{"compound": "lone copper adatom on suspended monolayer 1H-MoS₂ with a molybdenum monovacancy", "system": "adatom at its binding site", "method": "r2SCAN+rVV10", "remark": "this method missed its lab check", "atom–sheet distance, measured from the sheet's mid-plane [angstrom]": 0.52}
{"compound": "rutile cell of 8 TiO₂ formula units in which tin replaces 5 of the titanium atoms", "system": "one quasi-random cell, stress-free, space group Imm2, the ideal rutile cell's axes a ≤ b, single domain at 0 K and fixed strain", "method": "r2SCAN+rVV10 with PBEsol's Born charges and ε∞", "remark": "this method missed its lab check; seems to include a switch that may be irreversible; the cell is polar, so this may be a frozen ferroelectric's response; undoped rutile TiO2 comes out much too soft", "relative permittivity ε_r in the b direction from the D–E chord between ±1 MV/cm": 99.2, "ΔP_b at 1 MV/cm (stiffer polarity) [μC/cm2]": 2.60, "W_st (1 MV/cm, E ∥ b, stiffer sense) [J/cm³]": 1.26, "induced polarization along b at 1 MV/cm for the field polarity with the larger response [μC/cm2]": 14.79, "energy storage density at 1 MV/cm along b, in the softer direction [J/cm³]": 1.26}
{"compound": "elementary step RuO(C₆H₆)* + * → Ru(C₆H₆)* + O* on Ru(10-11)", "method": "harmonic transition-state theory on RPBE//rev-vdW-DF2", "remark": "close to its periodic image, so may depend on the cell's size", "200 °C forward rate constant, log10(k/s⁻¹)": 9.4, "300 °C forward rate constant, log10(k/s⁻¹)": 10.1, "400 °C forward rate constant, log10(k/s⁻¹)": 10.5, "log10 of the reverse rate constant in s⁻¹ at 300 °C, per site at unit coverages": 9.1}
{"compound": "Ti at the Σ17 (410)[001] symmetric tilt grain boundary in fcc Cu", "system": "one solute atom per 0.79 nm²", "method": "RPBE", "remark": "only its sign in r2SCAN was checked against measurements", "Rice-Wang change in work of separation per solute atom, solute left in its as-cleaved position (negative if embrittling) [eV]": 1.04}
{"compound": "GaN", "space_group": "No. 186", "system": "substitutional O on the N site at a pure-edge threading dislocation (b = a), Burgers vector 1/3⟨11-20⟩, line along [0001], glide plane (1-100), core structure: 5/7 ring, one defect per 10.4 Å of line", "method": "HSE06 on r2SCAN geometries", "remark": "not checked against measurements", "thermodynamically stable defect charge state at the core, E_F at 51% of the band gap above the VBM [e]": 0.00, "lowest-formation-energy charge state in the bulk crystal, E_F − E_V = 51% of E_g [e]": 1, "(0/-1) transition level above the bulk valence band maximum for the defect at the dislocation core [eV]": 2.18}
{"compound": "Sc-doped rutile TiO₂ with 2 Sc replacing Ti and 1 O vacancy per 8 formula units", "system": "lowest-energy config. found, fully strained (101) epi film on SnO₂, SG P1, ideal rutile a, b, c axes", "method": "LDA", "remark": "not checked against measurements", "a-axis length [angstrom]": 4.700, "b-axis length [angstrom]": 4.727, "unit cell parameter c [angstrom]": 3.001, "cell volume per formula unit [Å^3]": 33.22, "maximum deviation from 90° of the angles between lattice vectors [degrees]": 3.6}
{"compound": "the gas-phase ion-pair formation e⁻ + BiPh2 → BiPh⁺ + Ph⁻ + e⁻", "method": "ωB97M-V//ωB97X-D3(BJ)", "remark": "not checked against measurements", "thermochemical threshold E_th(0 K) [eV]": 8.41}
{"compound": "gas-phase reaction [Sc(nPr)3]2 → 2 Sc(nPr)3", "method": "a collision-limit estimate on ωB97M-V//PBE0-D3(BJ)", "remark": "not checked against measurements", "common logarithm of an upper bound on the high-pressure-limit rate constant in s⁻¹ at 200 °C": -2.1, "common logarithm of an upper bound on the high-pressure-limit rate constant in s⁻¹ at 300 °C": 1.6, "common logarithm of an upper bound on the high-pressure-limit rate constant in s⁻¹ at 400 °C": 4.3}